Computed values

GaZn2Rh4Zr in P4/mmm
functional: r2SCAN
occupation n_4s per Ga atom: 1.2
mean energy of the filled gallium 4s states measured from the Fermi level: -7.40 eV
occupation n_4p per Ga atom: 2.4
mean energy of the filled gallium 4p states measured from the Fermi level: -3.85 eV

Ni4NbGe2 in P4_2/mnm
functional: r2SCAN
occupation n_4d per Nb atom: 4.3
mean energy of the filled niobium 4d states measured from the Fermi level: -2.48 eV
occupation n_3d per Ni atom: 8.9
mean energy of the filled nickel 3d states measured from the Fermi level: -2.11 eV
occupation n_4s per Ge atom: 1.4
mean energy of the filled germanium 4s states measured from the Fermi level: -9.99 eV

Ga4ZnLa in P6/mmm
functional: r2SCAN
occupation n_4s per Ga atom: 1.1
mean energy of the filled gallium 4s states measured from the Fermi level: -6.29 eV
occupation n_4p per Ga atom: 2.2
mean energy of the filled gallium 4p states measured from the Fermi level: -3.41 eV

In2AuPd in P-3m1
functional: r2SCAN
occupation n_4d per Pd atom: 9.3
mean energy of the filled palladium 4d states measured from the Fermi level: -3.31 eV
occupation n_5d per Au atom: 9.6
mean energy of the filled gold 5d states measured from the Fermi level: -5.06 eV
occupation n_5s per In atom: 1.3
mean energy of the filled indium 5s states measured from the Fermi level: -5.36 eV